First-principles data

Formula; Symmetry; Functional; Result
La5YCu6; Immm, orthorhombic; r2SCAN meta-GGA; heat of formation -0.1 eV/atom
Fr2TlTaO4; Imm2, orthorhombic; HSE06 hybrid DFT; "calculated minimum direct band gap 5.05 eV; calculated band-gap energy (incl. SOC) 4.54 eV; calculated smallest same-k valence-to-conduction gap with SOC 4.91 eV"